Calculated properties

- Sr2Au3Sn (R-3m): PBEsol resistivity–mean free path product in the basal plane 17.36 10⁻¹⁶ Ω m², product of resistivity and electron mean free path along the c direction 11.05 10⁻¹⁶ Ω m², Hill-averaged Poisson ratio 0.326, aggregate compressional wave velocity V_P 3.217 km/s, shear sound speed (polycrystalline) 1.635 km/s, elastic-constant Debye temperature T_D 190.8 K
- Ag4RhNi (I422): PBEsol resistivity–mean free path product in the basal plane 14.02 10⁻¹⁶ Ω m², product of resistivity and electron mean free path along the c direction 7.488 10⁻¹⁶ Ω m²
- Sc2AuGa3 (P3m1): PBEsol resistivity–mean free path product in the basal plane 27.83 10⁻¹⁶ Ω m², product of resistivity and electron mean free path along the c direction 70.94 10⁻¹⁶ Ω m², Hill-averaged Poisson ratio 0.255, aggregate compressional wave velocity V_P 4.753 km/s, shear sound speed (polycrystalline) 2.726 km/s, elastic-constant Debye temperature T_D 345.0 K
- GaB (R3m): r2SCAN resistivity–mean free path product in the basal plane 9.699 10⁻¹⁶ Ω m², product of resistivity and electron mean free path along the c direction 6.900 10⁻¹⁶ Ω m²
- TiTaAl (P63/mmc): PBEsol resistivity–mean free path product in the basal plane 27.40 10⁻¹⁶ Ω m², product of resistivity and electron mean free path along the c direction 17.05 10⁻¹⁶ Ω m², Hill-averaged Poisson ratio 0.257, aggregate compressional wave velocity V_P 5.643 km/s, shear sound speed (polycrystalline) 3.226 km/s, elastic-constant Debye temperature T_D 421.2 K
- Pd3Si2 (P-3m1): PBEsol resistivity–mean free path product in the basal plane 7.919 10⁻¹⁶ Ω m², product of resistivity and electron mean free path along the c direction 8.508 10⁻¹⁶ Ω m², Hill-averaged Poisson ratio 0.408, aggregate compressional wave velocity V_P 5.053 km/s, shear sound speed (polycrystalline) 1.995 km/s, elastic-constant Debye temperature T_D 274.3 K
- Sc2PC (R-3m), on the lattice of Sc2PO: N12 resistivity–mean free path product in the basal plane 9.176 10⁻¹⁶ Ω m², product of resistivity and electron mean free path along the c direction 11.33 10⁻¹⁶ Ω m²
- TiZr2 (I4/mmm), on the lattice of HfZr2: PBEsol resistivity–mean free path product in the basal plane 6.243 10⁻¹⁶ Ω m², product of resistivity and electron mean free path along the c direction 10.63 10⁻¹⁶ Ω m²
- CaCo2BP (I4mm): PBEsol resistivity–mean free path product in the basal plane 17.91 10⁻¹⁶ Ω m², product of resistivity and electron mean free path along the c direction 14.60 10⁻¹⁶ Ω m², Hill-averaged Poisson ratio 0.174, aggregate compressional wave velocity V_P 6.354 km/s, shear sound speed (polycrystalline) 3.994 km/s, elastic-constant Debye temperature T_D 557.3 K
- SrRh3Zn2 (P6/mmm): PBEsol resistivity–mean free path product in the basal plane 14.14 10⁻¹⁶ Ω m², product of resistivity and electron mean free path along the c direction 12.70 10⁻¹⁶ Ω m², Hill-averaged Poisson ratio 0.315, aggregate compressional wave velocity V_P 4.908 km/s, shear sound speed (polycrystalline) 2.550 km/s, elastic-constant Debye temperature T_D 330.1 K
- Ti2TaSn (P4/mmm): r2SCAN resistivity–mean free path product in the basal plane 14.55 10⁻¹⁶ Ω m², product of resistivity and electron mean free path along the c direction 12.76 10⁻¹⁶ Ω m²
- TiN (R3m): r2SCAN resistivity–mean free path product in the basal plane 37.38 10⁻¹⁶ Ω m², product of resistivity and electron mean free path along the c direction 60.43 10⁻¹⁶ Ω m², total energy with respect to the NaCl-type structure 104.7 meV/atom
- LaRh2B2N (I4/mmm): PBEsol resistivity–mean free path product in the basal plane 20.97 10⁻¹⁶ Ω m², product of resistivity and electron mean free path along the c direction 17.59 10⁻¹⁶ Ω m², Hill-averaged Poisson ratio 0.321, aggregate compressional wave velocity V_P 6.263 km/s, shear sound speed (polycrystalline) 3.219 km/s, elastic-constant Debye temperature T_D 464.6 K
- V2Ir3Al (P4/mmm): PBEsol resistivity–mean free path product in the basal plane 6.801 10⁻¹⁶ Ω m², product of resistivity and electron mean free path along the c direction 11.03 10⁻¹⁶ Ω m², Hill-averaged Poisson ratio 0.279, aggregate compressional wave velocity V_P 5.705 km/s, shear sound speed (polycrystalline) 3.158 km/s, elastic-constant Debye temperature T_D 440.4 K
- SrIr5 (P6/mmm): r2SCAN (remark: doubtful) resistivity–mean free path product in the basal plane 8.490 10⁻¹⁶ Ω m²
- LaCd3Al2 (P6/mmm): PBEsol resistivity–mean free path product in the basal plane 14.09 10⁻¹⁶ Ω m², product of resistivity and electron mean free path along the c direction 14.13 10⁻¹⁶ Ω m², Hill-averaged Poisson ratio 0.288, aggregate compressional wave velocity V_P 4.066 km/s, shear sound speed (polycrystalline) 2.220 km/s, elastic-constant Debye temperature T_D 263.0 K
- face-centered tetragonal In, -2% uniaxial strain along [001]: PBEsol resistivity–mean free path product in the basal plane 6.891 10⁻¹⁶ Ω m², product of resistivity and electron mean free path along the c direction 6.742 10⁻¹⁶ Ω m²
- Mg2Y3Sn (P-3m1): PBEsol resistivity–mean free path product in the basal plane 31.59 10⁻¹⁶ Ω m², product of resistivity and electron mean free path along the c direction 19.13 10⁻¹⁶ Ω m², Hill-averaged Poisson ratio 0.276, aggregate compressional wave velocity V_P 4.433 km/s, shear sound speed (polycrystalline) 2.467 km/s, elastic-constant Debye temperature T_D 276.9 K
- Ti3TaSn2 (P-3m1): PBEsol resistivity–mean free path product in the basal plane 23.34 10⁻¹⁶ Ω m², product of resistivity and electron mean free path along the c direction 15.13 10⁻¹⁶ Ω m², Hill-averaged Poisson ratio 0.322, aggregate compressional wave velocity V_P 4.924 km/s, shear sound speed (polycrystalline) 2.524 km/s, elastic-constant Debye temperature T_D 323.0 K
- ordered In0.5Ga0.5 (P-6m2): WC resistivity–mean free path product in the basal plane 7.396 10⁻¹⁶ Ω m², product of resistivity and electron mean free path along the c direction 6.273 10⁻¹⁶ Ω m²
- IrCu3 (P-6m2): PBEsol resistivity–mean free path product in the basal plane 5.929 10⁻¹⁶ Ω m², product of resistivity and electron mean free path along the c direction 10.68 10⁻¹⁶ Ω m², Hill-averaged Poisson ratio 0.336, aggregate compressional wave velocity V_P 4.962 km/s, shear sound speed (polycrystalline) 2.465 km/s, elastic-constant Debye temperature T_D 356.6 K
- HfZrCN (R3m): r2SCAN resistivity–mean free path product in the basal plane 10.37 10⁻¹⁶ Ω m², product of resistivity and electron mean free path along the c direction 11.34 10⁻¹⁶ Ω m²
- TiHfAu (P-3m1): PBEsol resistivity–mean free path product in the basal plane 13.12 10⁻¹⁶ Ω m², product of resistivity and electron mean free path along the c direction 10.65 10⁻¹⁶ Ω m², Hill-averaged Poisson ratio 0.390, aggregate compressional wave velocity V_P 3.716 km/s, shear sound speed (polycrystalline) 1.578 km/s, elastic-constant Debye temperature T_D 204.1 K
- ScPtCd (I4mm): r2SCAN resistivity–mean free path product in the basal plane 15.56 10⁻¹⁶ Ω m², product of resistivity and electron mean free path along the c direction 44.29 10⁻¹⁶ Ω m²
- AuAl (P63/mmc): r2SCAN resistivity–mean free path product in the basal plane 9.075 10⁻¹⁶ Ω m², product of resistivity and electron mean free path along the c direction 10.37 10⁻¹⁶ Ω m²
- SrLa2 (I4/mmm): WC resistivity–mean free path product in the basal plane 15.60 10⁻¹⁶ Ω m², product of resistivity and electron mean free path along the c direction 46.43 10⁻¹⁶ Ω m²
- La2ZnGa (P4/mmm): r2SCAN resistivity–mean free path product in the basal plane 23.87 10⁻¹⁶ Ω m², product of resistivity and electron mean free path along the c direction 16.09 10⁻¹⁶ Ω m²
- PdCd (P4/mmm): PBEsol resistivity–mean free path product in the basal plane 14.66 10⁻¹⁶ Ω m², product of resistivity and electron mean free path along the c direction 8.188 10⁻¹⁶ Ω m²
- Hf2NiGa (P4/mmm): r2SCAN resistivity–mean free path product in the basal plane 10.12 10⁻¹⁶ Ω m²
- BaAuIn (P-6m2), on the lattice of BaPdIn: r2SCAN resistivity–mean free path product in the basal plane 17.27 10⁻¹⁶ Ω m², product of resistivity and electron mean free path along the c direction 13.00 10⁻¹⁶ Ω m²
- LaPt4Ag (P-6m2): PBEsol resistivity–mean free path product in the basal plane 19.14 10⁻¹⁶ Ω m², product of resistivity and electron mean free path along the c direction 13.50 10⁻¹⁶ Ω m², Hill-averaged Poisson ratio 0.329, aggregate compressional wave velocity V_P 4.224 km/s, shear sound speed (polycrystalline) 2.133 km/s, elastic-constant Debye temperature T_D 268.8 K
- La2InGe (P4/mmm): r2SCAN resistivity–mean free path product in the basal plane 17.91 10⁻¹⁶ Ω m², product of resistivity and electron mean free path along the c direction 19.06 10⁻¹⁶ Ω m²